Computed values

crystal & symmetry & case & theory & remark & magnetic moment [μB per atom] & observed \\
\hline
orthorhombic CoPtNi3Cu2Al7 & Amm2 & - & vdW-DF2 & - & 0.02 & - \\
orthorhombic Tm2Ni2Al & Immm & (010) face, 5.3 Å thick & DFT (PBEsol) & - & 0.46 & - \\
trigonal CoNiCu4 & P3m1 & (11-20) face, 6.2 Å thick & r2SCAN meta-GGA & - & 0.44 & - \\
hexagonal ordered MnAs0.5Sb0.5 & P-6m2 & (11-20) face, 7.5 Å thick & r2SCAN meta-GGA & - & 1.93 & - \\
rhombohedral FePt2Au & R-3m & (11-20) face, 5.5 Å thick & r2SCAN meta-GGA & - & 1.00 & - \\
Mn2ZnAl & P4/mmm & - & r2SCAN-L & - & 1.41 & - \\
tetragonal VGeSb & P4/nmm & (100) face, 7.2 Å thick & DFT (PBEsol) & - & 0.31 & - \\
monoclinic CsVS2 & C2/c & (100) face, 10.2 Å thick & DFT (PBEsol) & - & 0.12 & - \\
Co4Ni3 & Immm & (110) surface, 4.0 Å film & r2SCAN meta-GGA & - & 1.44 & - \\
tetragonal Ni2Cu & I4_1/amd & (001) face, 10.5 Å thick & HSE06 hybrid DFT & - & 0.60 & - \\
rhombohedral PtNi6 & R-3 & - & r2SCAN meta-GGA & - & 0.71 & - \\
RuCo4Ni3 & Pmm2 & (110) surface, 10.1 Å film & r2SCAN meta-GGA & - & 1.43 & - \\
FePt2Ni8 & - & (100)-oriented slab, approximately 12 Å thick, indexed in the ordered unit cell, with Pd on the outermost Pt sites & AM05 & - & 0.79 & - \\
orthorhombic TiVO4 & Pmma & (100) face, 3.8 Å thick & HISS & - & 0.17 & - \\
tetragonal Ni4Zn & I4/m & (110) face, 11.8 Å thick & DFT (PBEsol) & - & 0.32 & - \\
monoclinic MnNi4Ge & C2/m & - & HSEsol & - & 1.03 & - \\
Co2Pt3Cu & P4/mmm & (101) surface, 5.2 Å film & r2SCAN meta-GGA & - & 0.88 & - \\
monoclinic MnFeSe2F2 & Pm & - & r2SCAN+rVV10 & - & 1.32 & - \\
orthorhombic ScTi5Co6 & Immm & (001) face, 6.3 Å thick & r2SCAN meta-GGA & doubtful & 0.12 & - \\
tetragonal KGdTe4 & P4/nbm & (100) face, 13.5 Å thick & r2SCAN meta-GGA & - & 1.17 & - \\
rhombohedral CoAlF6 & R-3 & (10-10) face, 7.2 Å thick & r2SCAN meta-GGA & - & 0.50 & - \\
tetragonal MoCo3Ni4 & I4/mmm & - & r2SCAN meta-GGA & - & 0.88 & - \\
orthorhombic MnFe3Co2 & Cmmm & (010) face, 11.9 Å thick & HSE06 hybrid DFT & - & 2.60 & - \\
orthorhombic Co2RuPdCu3 & Fmm2 & - & r2SCAN meta-GGA & - & 0.60 & - \\
α-MnO2 & - & - & HISS & not the ground state & 1.00 & - \\
MnNiS2O8 & P-3m1 & - & r2SCAN meta-GGA & - & 0.58 & - \\
Cd4FeOSe4 & I-4 & (100) surface, 4.5 Å film & DFT (PBEsol) & - & 0.41 & - \\
Sr4TiRuO8 & Cmmm & - & HSE06 hybrid DFT & - & 0.14 & - \\
monoclinic MnNi2S6 & C2/m & - & DFT-LDA & - & 0.31 & - \\
rhombohedral SrCrF6 & R-3m & - & MS0 & - & 0.25 & - \\
L12 Pd3Fe & - & - & TM & - & 1.09 & saturation moment per atom = 1.1 μB (Cu3Au type, polycrystal, atomically ordered, extrapolated to 0 K, magnetisation) \\
rhombohedral NiGaSn2O6 & R3 & - & HSE12 & - & 0.17 & - \\